Calculated properties

We ran r2SCAN on a Zn atom (neighbours O at 1.94, 1.99 and 2.00 Å; H at 1.74 Å; nearest metal In at 2.85 Å; 1.74 Å from the defect) at an O vacancy holding one H (charge 0; as H on metal; the missing O was bonded to 2 In and 1 Zn; nearest metals In at 1.9 Å, Zn at 2.0 Å, In at 2.5 Å, Ga at 3.3 Å and In at 3.5 Å) in amorphous indium gallium zinc oxide with an atomic ratio of In:Ga:Zn = 3:1:1 (remark: a learned potential made the glass; it may ionize in a larger cell; this form is never the stable one in HSE06) and found that its spin-up minus spin-down s-electron count in the atomic PAW sphere is -0.001 electrons, its p-electron spin moment of the atom within its PAW sphere is 0.007 electrons and its local d spin magnetization in the PAW sphere is 0.014 electrons. When a Zn atom (bonded to 5 O; 2.87 Å from the defect) at interstitial H (charge -1; as a hydroxyl; nearest metals Zn at 2.3 Å, Ga at 2.4 Å, Ga at 2.5 Å, Ga at 2.7 Å and Ga at 2.8 Å) in non-crystalline Ga-Zn oxide of metal composition Ga:Zn = 2:1 is calculated with r2SCAN (remark: not checked against measurements; a learned potential made the glass; metals trap two of the electrons; includes a lasting rearrangement of the glass; without the cell's charged background, about 0.2 eV higher per unit of positive charge; with the core hole its sign may differ), the Zn 1s binding energy shift in the initial-state approximation, relative to the Zn mean in the pristine film is -0.16 eV and the defect-induced initial-state shift in the Zn 1s binding energy of the same atom is 0.01 eV.